First-principles data

Task: estimate the PBE0 result for the Mn_{Cd} defect in CdTe (cadmium telluride) (1 in every 16 substituted).
Answer: calculated width of the largest electronic gap close to EF 2.358 eV, calculated gap between the highest occupied and lowest unoccupied levels 2.358 eV, net spin magnetisation per cell 5 Bohr magnetons and largest atomic spin magnetic moment 4.409 Bohr magnetons
Experimentally, undoped CdTe (zinc blende, F-43m) has a band gap of 1.5 eV.

Q: What does HSE06 give for trigonal Cu2AlGaS4 in P-3m1, no. 164?
A: The calculated width of the largest electronic gap close to EF is 1.927 eV and the calculated gap between the highest occupied and lowest unoccupied levels is 1.927 eV.

Q: What does GLLB-SC give for Sn2GeSi5 in P-42m?
A: The calculated width of the largest electronic gap close to EF is 0.517 eV and the calculated gap between the highest occupied and lowest unoccupied levels is 0.517 eV.

Task: estimate the PBE result for the Vac_{S}[0] defect (site 2 of 3) in orthorhombic TiP2S6 in Fdd2, no. 43 (36-atom host supercell).
Answer: calculated width of the largest electronic gap close to EF 1.121 eV and calculated gap between the highest occupied and lowest unoccupied levels 1.121 eV

Q: What does HSE06 give for an ultrathin sheet of MoSTe?
A: The calculated width of the largest electronic gap close to EF is 1.696 eV and the calculated gap between the highest occupied and lowest unoccupied levels is 1.696 eV.

Task: estimate the r2SCAN+rVV10 result for VFeBi in F-43m.
Answer: calculated width of the largest electronic gap close to EF 0.637 eV and calculated gap between the highest occupied and lowest unoccupied levels 0.637 eV

Q: What does WC give for InAlO3 in R3c?
A: The calculated width of the largest electronic gap close to EF is 2.363 eV and the calculated gap between the highest occupied and lowest unoccupied levels is 2.363 eV.

Q: What does HSE06 give for Zr substituting for Hf in HfTiS4 in Cmmm (1 in 4)?
A: The calculated width of the largest electronic gap close to EF is 0.634 eV and the calculated gap between the highest occupied and lowest unoccupied levels is 0.634 eV.